## anhydrite (anhydrous calcium sulfate)
PET-MAD-S 1.6 (machine-learned potential) results
lattice thermal conductivity at 300 K, averaged over x, y and z: 4.765 W/(m K)
isotopically pure lattice thermal conductivity κ_pure at 300 K, averaged over x, y and z: 4.799 W/(m K)
experiment: thermal conductivity 4.77 W/(m K) (anhydrite, 298 K)